Within r2SCAN on HSE06 geometries, the Hf-N pair (Hf_Ge–N_O) in alpha-quartz germanium dioxide (charge +1, spin 1, about C1 symmetry, nucleus: O with 1 Ge at 1.74 Å and 1 Hf at 1.92 Å, 2.76 Å from the atom with the most spin) is found to have a ¹⁷O CQ of -4.68 MHz and an atomic spin population (Voronoi partitioning) of 0.045 electrons. Within ωB97M-V//r2SCAN+rVV10, the ligand transfer F* + Sn(acac)2 → acac* + SnF(acac), which hands acac to a top Hf atom (originally bonded to 5 F and 1 O) on amorphous-phase HfO2, θ(F) = 6.7 nm⁻² (surface unit cell of 1.19 nm²) (remark: not checked against measurements; one patch of a glass that a learned potential made; the surface is metastable, as it has a lower form) is found to have an adsorption energy before reaction (negative if bound) of -1.69 eV, an energy change of reaction, separated reactants to products after desorption of -0.71 eV, an E(adsorbed products) − E(separated reactants) of -1.48 eV and an energy of the desorbed gaseous product relative to its adsorbed state of 0.77 eV. Within HSE06-D3(BJ)//r2SCAN+rVV10, the reaction O-WF5* + H2S → O-WF4(SH)* + HF (co-reactant's ligand exchange; following O-H* + WF6 → O-WF5* + HF; the grafted W is bonded to one O of the surface) on α-cristobalite SiO2(101) slab with 4.9 single Si–OH groups per square nanometer of surface (1.63 nm² surface cell) is found to have a computed band gap of the thin slab before the reaction step (surface states included) of 4.51 eV, a highest occupied level of the slab relative to the vacuum level before the reaction of -9.41 eV, a lowest unoccupied orbital energy of the unreacted slab on the vacuum scale of -4.90 eV, a computed thin-slab band gap with surface states for the activated complex of 3.79 eV, a computed thin-slab band gap including surface states after the reaction and removal of any gaseous product of 3.37 eV and a highest occupied orbital energy E_HOMO of the reacted slab (vacuum level at zero, any gaseous product desorbed) of -8.38 eV. AlF2I* dissociation to AlFI* + F* on the (110) face of Al-terminated D0₂₃ (ZrAl3-type) ZrAl3 was studied in harmonic transition-state theory on r2SCAN+rVV10//rev-vdW-DF2 (remark: the same calculation in rev-vdW-DF2 missed its lab check on barriers), where its log10(kf/s⁻¹) at 200 °C equals 6.8, its log10(kf/s⁻¹) at 300 °C equals 7.9, its log10(kf/s⁻¹) at 400 °C equals 8.7, its log10 of the site-normalized backward rate constant in s⁻¹ at unit coverages, 300 °C equals 10.2 and its log10 γ at 300 °C, γ = reaction probability per gas-surface collision equals 0.0. Within HSE, an Au interstitial defect in ferroelectric lithium niobate (remark: a lower state may be missing; spin-orbit coupling matters here, and is left out; less sure for a partly filled d or f shell; the host's gap is unsure; the guest may have taken a host atom's site; this method missed its lab check) is found to have a (+3/+1) transition level above the valence band of 2.39 eV and a (+3/+1) transition level below the conduction band of 2.74 eV. a polar Pca2_1 Hf0.5Zr0.5O2(001) slab between the (110) faces of two tungsten electrodes shorted together (8 cation planes thick, ordered alloy, bcc W strained to fit the film, abrupt single-domain model, polarization counted from cubic fluorite, with Ru in place of the metal of the electrode's first plane at its top interface, at the bottom electrode) was studied in RPBE on r2SCAN+rVV10 geometries (remark: the same calculation in r2SCAN+rVV10 missed its lab check; an electrode reconstructed; includes any change in the interface's bonding), where its Φn(P away from electrode) − Φn(P toward electrode) equals -0.40 eV. H3O⁺-assisted Ga–P bond oxidation by H2O2 in aqueous solution for the Ga(OH)2(H2O)-PH2 cluster model of GaP (1 mol dm⁻³ preassociated etchant, 3 further water molecules treated explicitly, oxidation in more than one elementary step) was studied in PBE0-D3(BJ)/SMD//B3LYP-D4 (remark: this method missed its lab check; includes the metal's uptake of water; the metal may hold too few waters), where its TS1 free energy relative to the separate reactants at 25 °C (3 H transfers) equals 6.7 kJ/mol, its G(INT1) − G(separated reactants), intact bond, metal with no new group other than water, 25 °C equals -19.6 kJ/mol, its Gibbs free energy of TS2 (Ga–O bond formation and 2 H transfers) relative to the separated reactants at 25 °C equals 16.9 kJ/mol, its Gibbs energy of the 2nd intermediate with respect to the infinitely separated reactants at 25 °C (bond retained, new group other than water coordinated to the metal) equals -13.3 kJ/mol and its ΔG of TS3 relative to separated reactants (P–O formation, Ga–P and O–O scission, H transfer, 25 °C) equals 45.5 kJ/mol. the reaction Ru(cymene)(chd)* → Ru(chd)* + cymene* on Ru(0001) precovered with 5.0 O per nm² (1.59 nm² cell, chd: 1,3-cyclohexadiene, cymene: p-cymene) was studied in harmonic transition-state theory on r2SCAN+rVV10//rev-vdW-DF2 (remark: the same calculation in rev-vdW-DF2 missed its lab check on clean surfaces' barriers; DFT didn't follow the whole path; may be too fast, as any rise to the separated fragments isn't counted), where its log10(kf/s⁻¹) at 200 °C equals 4.8, its log10(kf/s⁻¹) at 300 °C equals 6.0 and its log10(kf/s⁻¹) at 400 °C equals 6.8. Within DD-r2SCAN, a Fe interstitial defect in beta-silicon nitride (ground-state configuration in each charge state) (remark: the supercell may bias an open shell's anisotropy; not checked against measurements) is found to have a dΔE_f/dε for (001) in-plane biaxial strain (positive in tension), q = +1, εF = 0 at the VBM of -49 meV/% and a rate of change of formation energy with axial tensile strain, stress applied along [100] only, charge +1, electron chemical potential at the valence band maximum of -14 meV/%. The Te-vacancy pair (Te_P–V_P) in 3C-gallium phosphide (charge +1, spin 1/2, about C1 symmetry, nucleus: P with 4 Ga at 2.33 to 2.37 Å, 2.37 Å from the atom with the most spin) was studied in HSE (remark: this charge is never the stable one), where its atomic spin population (Voronoi partitioning) equals 0.062 electrons, its site-projected net spin of s character (PAW sphere) equals 0.005 electrons, its PAW-sphere p spin population of the atom equals 0.026 electrons and its d-orbital spin population in the atom's PAW sphere equals 0.003 electrons. the gas-phase dissociative ionization e⁻ + CrO2(NEtMe)2 → CrO(NEtMe)2⁺ + O + 2 e⁻ was studied in PBE0-D3(BJ)//ωB97X-D3(BJ) (remark: not checked against measurements; the double hybrid and the other functionals disagree), where its 0 K thermochemical limit for the reaction equals 11.62 eV. Within HISS, a regular As-As bond with added NH near the interface of Al2O3 on As-terminated In0.5Ga0.5As(001) (at a depth of 1.2 Å in In0.5Ga0.5As, measured from interface 1 between its upper As-terminated (001) face and Al2O3) (remark: one site in one model; a lower structure may be missing; the passivant doesn't stay bonded at the defect; includes a wider rearrangement of the stack; not checked against measurements) is found to have a binding energy (positive if bound) relative to a free NH radical, charge +2 before and after of 3.32 eV. Within r²SCAN, an In atom (bonded to 5 O; 3.86 Å from the defect) at interstitial H (charge -1; as a hydroxyl; nearest metals In at 2.4 Å, Ga at 2.6 Å, In at 2.8 Å, Ga at 3.1 Å and Ga at 3.3 Å) in amorphous ternary oxide containing indium and gallium in a mole ratio of 1 to 1 (remark: such values missed their lab check, which had only other elements; a learned potential made the glass; metals trap two of the electrons, and in HSE06 such forms are almost never as stable as charge +1) is found to have a ¹¹⁵In NQCC (C_Q) of -165 MHz and a quadrupolar asymmetry of 0.32. Within HSE06 ΔSCF on r2SCAN geometries, an O atom (of a hydroxyl; neighbours Ga at 1.85 Å (which has 4 O), In at 2.12 Å (6 O); H at 1.019 Å; 1.02 Å from the defect) at interstitial H (charge +1; as a hydroxyl; nearest metals Ga at 2.4 Å, Ga at 2.5 Å, In at 2.5 Å, Ga at 2.7 Å and Ga at 3.3 Å) in amorphous ternary oxide containing indium and gallium in a mole ratio of 1 to 5 (remark: a learned potential made the glass; without the cell's charged background, about 0.2 eV higher per unit of positive charge) is found to have an O 1s core-level shift (CLS) from the mean O binding energy in the pristine film of 0.69 eV. An O atom (neighbours Ga at 1.90 Å (which has 4 O), Zn at 1.97 Å (4 O), Zn at 2.03 Å (3 O), In at 2.17 Å (5 O); 2.61 Å from the defect) at an O vacancy (charge 0; the missing O was bonded to 1 Ga and 3 Zn; nearest metals Ga at 1.6 Å, Zn at 1.7 Å, Zn at 1.8 Å, Zn at 2.7 Å and Zn at 3.0 Å) in non-crystalline In–Ga–Zn oxide with [In]:[Ga]:[Zn] = 1:3:6 (1 eV line broadening, absolute energy scale set by the measured peak of ZnO) was studied in r2SCAN with a full core hole (remark: such values missed their lab check; a learned potential made the glass), where its photon energy at which the O K-edge absorption cross section first reaches 0.25 Mb equals 532.56 eV, its intensity-weighted mean energy of the O K-edge absorption (528–548 eV) equals 538.75 eV, its O K-edge XANES peak energy (peak 1 of 2) equals 534.3 eV and its photon energy of O K-edge absorption peak 2 of 2 equals 539.5 eV. Substitutional Li on the Sc site in Al7ScN8 in Cm, No. 8 (chemically ordered alloy) was studied in HSE (remark: the host's gap may be too narrow), where its (0/−1) acceptor level above the valence band equals 1.31 eV, its (0/−1) acceptor level below the conduction band equals 4.04 eV, its (−1/−2) double acceptor level above the valence band equals 1.99 eV and its (−1/−2) double acceptor level below the conduction band equals 3.36 eV. Within DD-PBE0 on r2SCAN geometries, an extra Ag atom in amorphous SiO2 with one OH group per six Si (cell average, taking the minimum-energy configuration from each cell) (remark: not checked against measurements; the glass is a bond-switching model; an electronic state is unsure; this method may prefer other sites) is found to have a (+2/+1) double donor level above the valence band of 1.20 eV. Within ωB97M-V/SMD//B3LYP-D4, the reaction of HCl with In(OH)2(H2O)–AsH2 (model compound for InAs) that cleaves the In–As linkage in aqueous solution (1 M pre-complexed etchant, +3 explicit H2O, new metal-ligand bond forms first) (remark: this method missed its lab check; includes the metal's uptake of water; the metal may hold too few waters) is found to have an electronic energy of the first TS for In–O cleavage with In–Cl formation, relative to separated reactants of -104.7 kJ/mol and an electronic energy of the indium–arsenic bond cleavage transition state (TS3) referenced to the infinitely separated reactants of -80.1 kJ/mol. Within r²SCAN, iodine-doped ZnTe (F-43m) with a dopant concentration of 5.6×10²⁰ atoms/cm³ (3.12% of the tellurium replaced) (neutral dopants in a periodic supercell, lattice constants fixed at the undoped r2SCAN+rVV10 values, without SOC) (remark: the same calculation in HSE06 missed its lab check; the sampled k-points may miss some valleys) is found to have an optical band gap widening (undoped host, same electron concentration, jellium background) of 0.623 eV, an optical effective mass for the same electron doping modelled by a uniform neutralising background instead of dopants of 0.251 m_0 and an unscreened Drude plasma energy with the dopants replaced by jellium at the same free-electron density of 1.75 eV. The band of the antisymmetric N-C stretch of CH3 bonded to N (mixed with the rock of CH3 bonded to N; the lower in wavenumber of 2 such; one mode per cell) at the reacting site before the step SiMe3* → SiMe2* + Me* (earlier: SiMe3(NMe2) dissociates at its bond to NMe2) on bare aluminum (111) substrate (1.1 nm² supercell) was studied in GGA-PBEsol (remark: not checked against measurements), where its integrated IR absorption intensity per cell, polarised along the surface normal equals 0.0 km/mol. The reaction N-H* + Ti(NMe2)4 → N-Ti(NMe2)3* + HNMe2 (first ligand exchange) on (NH2 + H)/GaN(10-10) at a coverage of one NH2 on each surface Ga and one H on each surface N (0.99 nm² surface cell) was studied in HSE06-D3(BJ)//r2SCAN+rVV10 (remark: r2SCAN+rVV10 missed its lab check on barriers), where its reaction barrier with respect to the adsorbed initial state equals 0.79 eV, its barrier height measured from the separated reactants equals -0.11 eV and its reverse barrier height measured from the adsorbed product state equals 0.25 eV. the reactant complex of the gas-phase protolysis MoCp2Cl2 + CH3OH → Mo(CH3O)CpCl2 + CpH (singlet) was studied in ωB97M-V//ωB97X-D3(BJ) (remark: not checked against measurements), where its H_rel (298 K, separated reactants as zero) equals -41.6 kJ/mol. Within PBEsol on r2SCAN geometries, vacancy-mediated Cd diffusion in cobalt disilicide (CoSi2) in Fm-3m, No. 225 (replacing silicon, with a silicon-site vacancy as its partner) (remark: the same calculation in r2SCAN missed its lab check; a structure wasn't relaxed in its final electronic state) is found to have a diffusion activation energy at constant vacancy concentration of 0.64 eV. Within HSE, substitutional N on the O site in cuprite cuprous oxide (μ_tot(q = +1) = 2 μB, μ_tot(q = 0) = 1 μB) is found to have a (+1/0) donor level above the valence band of 0.01 eV and a (+1/0) donor level below the conduction band of 2.02 eV. Vacancy-mediated Os diffusion in molybdenum monocarbide (MoC) in P-6m2, No. 187 (replacing carbon, with a carbon-site vacancy as its partner) was studied in PBEsol on r2SCAN geometries (remark: not checked against measurements; the host rearranges differently round the pair and the lone vacancy), where its impurity–vacancy binding energy (positive if attractive) equals 1.35 eV. Within optB88-vdW//rev-vdW-DF2, C2H5 adsorbed on Ir(111) precovered with 1.9 (EtCp) per nm² (1.61 nm² cell) (remark: the same calculation in rev-vdW-DF2 missed its lab check on clean surfaces) is found to have a ΔE_form (ref. CH4(g) and H2(g)) of 0.71 eV. Within GGA-PBEsol, the band of the antisymmetric C-H stretch of CH3 bonded to N (2 modes per cell) at the reacting site after the step SiMe3(NMe2) → SiMe3* + NMe2* on bare InAs(110) (1.6 nm² cell) (remark: not checked against measurements; the product may have lower forms) is found to have an integrated IR absorption intensity per cell, polarised along the surface normal of 4.5 km/mol. the aqueous-phase Si–O bond cleavage of Si(NH2)(OH)2–OSiH3 (silicon oxynitride cluster) by HF alongside HCl (3 extra explicit H2O, [preassociated etchant] = 1 M, associative alternative to the lowest-energy path found) was studied in ωB97M-V/SMD//B3LYP-D4 (remark: this method missed its lab check; rough, as a constrained structure stands in for a saddle), where its ΔG‡ at 25 °C (maximum rise in G from the reactants or any prior minimum) equals 42.0 kJ/mol. SiHCl3* → SiHCl2* + Cl* on I-precovered, Si-terminated TaSi2(10-12) (6.5 I/nm²) (1.53 nm² surface supercell) was studied in optB88-vdW//rev-vdW-DF2 (remark: the same calculation in rev-vdW-DF2 missed its lab check on clean surfaces' barriers; the surface itself rearranges; the layer rearranges into a higher form than its reference, and a lower one may exist; an adsorbed state may be short-lived; the search may have missed a lower arrangement of the layer), where its Ea,rev (from separately adsorbed products) equals 1.67 eV. Within r2SCAN+rVV10, the reaction GeCl3* + H* → GeCl2* + HCl(g) (elimination from an adsorbed fragment; the group's Cl leaves with the other site's H) at neighbouring atoms of two dimers in one row (Ge-GeCl3 and Ge-H) on otherwise hydrogen-covered, 2×1-reconstructed (001) surface of silicon (2.36 nm² surface cell) (remark: not checked against measurements) is found to have an E_rxn to the separated products, at the best site found of 1.42 eV. A Ga atom (bonded to 4 O; 3.36 Å from the defect) at interstitial H (charge +1; as a hydroxyl; nearest metals Ga at 2.4 Å, Ga at 2.4 Å, Ga at 2.5 Å, Ga at 2.9 Å and Zn at 3.1 Å) in amorphous ternary oxide containing gallium and zinc in a mole ratio of 5 to 1 was studied in LAK on r2SCAN geometries (remark: such values missed their lab check; a learned potential made the glass), where its C_Q(⁷¹Ga) equals 26.5 MHz. Within r2SCAN+rVV10, the reaction Ti(NMe2)* + F* + Ga(NMe2)3(g) → Ti(NMe2)2* + GaF(NMe2)2(g) at a top Ti atom (originally bonded to 4 O and 2 F) on fluorinated anatase TiO2(101), with 10.3 F per nm² (1.16 nm² cell) (remark: not checked against measurements; a state may be metastable) is found to have an energy change on ligand uptake of 0.39 eV.